[RPBE//r2SCAN+rVV10] H-covered Si(001)-2×1 with rebonded SB steps, reaction SnH4(g) + H* → SnH3* + H2(g) (exchange with a surface group; the two bonds swap partners) at a surface Si atom that is rebonded to a step, 4.73 nm² cell (remark: not checked against measurements; a lower path may exist): activation energy from the adsorbed state = 2.10 eV, E_TS − E(separated reactants) = 2.25 eV, reverse barrier height with respect to the products in their adsorbed state = 2.49 eV, effective energy barrier including the desorption step (largest climb from any state to any later state) = 2.25 eV
[HSE06-D3(BJ)//r2SCAN+rVV10 with a CCSD(T) cluster correction] α-cristobalite SiO2(101) with 4.9 single silanols per nm², etch step (*O)3Si(CH3) + HCl(g) → (*O)2SiCl(CH3) + *OH (HCl breaking the Si-O back bond), 1.63 nm² cell (remark: r2SCAN+rVV10 missed its lab check on barriers): activation energy from the adsorbed state = 1.97 eV, energy of the transition state with respect to the infinitely separated reactants = 1.51 eV, energy barrier for the reverse reaction = 1.23 eV
[optB88-vdW//r2SCAN+rVV10] Cu2O(100) slab with 5.6 bridge-bonded OH per nm² (native Cu oxide model), reaction O-H* + HfCp(NMe2)3 → O-Hf(C5H5)(NMe2)2* + HNMe2 (HfCp(NMe2)3 = (cyclopentadienyl)tris(dimethylamido)hafnium), 1.43 nm² cell (remark: r2SCAN+rVV10 missed its lab check on barriers): activation barrier from the adsorbed state = 0.27 eV, energy of the transition state with respect to the separated reactants = -0.99 eV
[RPBE//r2SCAN+rVV10] Si0.5Ge0.5(100)-2×1 with one H saturating the dangling bond of each dimer atom, etch step (*Si)2SiF2 + HF(g) → (*Si)SiF3 + *SiH (HF breaking the Si-Si back bond; once the site has reacted with 1 HF), at the Si that starts bonded to F at 1.60, F at 1.61, Si at 2.34 and Si at 2.35 Å, whose 2.35 Å bond breaks, 1.22 nm² cell (remark: r2SCAN+rVV10 missed its lab check on barriers; a lower path may exist; one random arrangement of the alloy): activation energy from the adsorbed state = 1.60 eV, energy of the transition state with respect to the infinitely separated reactants = 1.62 eV, energy barrier for the reverse reaction = 2.40 eV
[HSE06-D3(BJ)//r2SCAN+rVV10 with a ωB97M-V cluster correction] hydrogen-terminated germanium (110) with one Ge-H bond per top-layer atom, etch step (*Ge)(*GeH)GeF2 + HF(g) → (*Ge)GeF3 + *GeH2 (HF breaking the Ge-Ge chain bond; once the site has reacted with 1 HF), 1.36 nm² cell (remark: r2SCAN+rVV10 missed its lab check on barriers): activation energy from the adsorbed state = 1.85 eV, energy of the transition state with respect to the infinitely separated reactants = 1.57 eV, energy barrier for the reverse reaction = 1.52 eV
[r2SCAN+rVV10] amorphous Al2O3 at a coverage of 7.2 OH/nm² after conversion of one O-H* site to O-Mo(NᵗBu)₂(NMe₂)* by Mo(NᵗBu)₂(NMe₂)₂ with release of HNMe₂, reaction Mo(NtBu)2(NMe2)* + H2 → MoH(NtBu)(NHtBu)(NMe2)*, 2.22 nm² cell (remark: not checked against measurements; one patch of a glass that a learned potential made; the precursor's own reaction is doubtful; the slab has a lower form): activation barrier from the adsorbed state = 1.65 eV, energy of the transition state with respect to the separated reactants = 1.56 eV, reaction energy before product desorption, relative to the separated reactants = -0.03 eV
[rev-vdW-DF2//r2SCAN+rVV10] amorphous Si3N4 with 4.3 NH2 and 4.3 NH per nm², carrying the product of Ru(dmbd)(CO)3 → Ru(dmbd)(CO)2* + CO, reaction Ru(dmbd)(CO)2* + H2 → RuH(CO)2(dmbd·H)*, 1.16 nm² cell (remark: not checked against measurements; a higher saddle may lie on the way; its edge-sharing tetrahedra may be unusually reactive; one patch of a glass that a learned potential made; the slab has a lower form): activation barrier from the adsorbed state = 1.02 eV, energy of the transition state with respect to the separated reactants = 0.94 eV
[rev-vdW-DF2//r2SCAN+rVV10] clean W(110) surface, reaction SiH3(nBu) → C4H11Si* + H* (by C-H scission; SiH3(nBu) = butylsilane), 1.13 nm² cell (remark: r2SCAN+rVV10 missed its lab check on barriers; a lower path may exist): activation barrier from the adsorbed state = 0.79 eV, energy of the transition state with respect to the separated reactants = -2.24 eV
[rev-vdW-DF2//r2SCAN+rVV10] bare Cu(111), reaction PhSH → SH* + C6H5* (PhSH = benzenethiol), 0.88 nm² cell (remark: r2SCAN+rVV10 missed its lab check on barriers): activation barrier from the adsorbed state = 1.10 eV, energy of the transition state with respect to the separated reactants = 0.22 eV
[HSE06-D3(BJ)//r2SCAN+rVV10] non-crystalline HfO2 with 6.7 surface OH groups per square nanometer, reaction HfI4 → HfI3* + I*, 1.19 nm² cell (remark: r2SCAN+rVV10 missed its lab check on barriers; one patch of a glass that a learned potential made): activation barrier from the adsorbed state = 0.67 eV, energy of the transition state with respect to the separated reactants = -2.76 eV